ordered Mg0.5Zn0.5Te (space group P-4m2)
functional: HSE06
calculated Eg^dir: 2.55 eV

BaMgPt2O6 (space group Pnma)
functional: HSE06
calculated Eg^dir: 2.50 eV

AlSnSbTe (space group R3m)
functional: HSE06
calculated Eg^dir: 1.05 eV

Rb3Tl4Br7 (space group Cmmm)
functional: HSE06
calculated Eg^dir: 3.53 eV
calculated band gap with SOC: 2.84 eV

CsZr2Ti3NbO13 (space group P2_1/m)
functional: HSE06
calculated Eg^dir: 4.87 eV
calculated band gap with SOC: 4.74 eV
crystal density: 4.36 g/cm3
ΔE vs. competing phases: 73 meV atom⁻¹

AlTiNbO6 (space group P4_2nm)
functional: r2SCAN
calculated Eg^dir: 2.36 eV

Mn2HF3 (space group P2/m)
functional: r2SCAN+U
calculated Eg^dir: 3.25 eV

SrFe2O4 (space group P2_1)
functional: HSE06
calculated Eg^dir: 4.62 eV
calculated band gap with SOC: 4.59 eV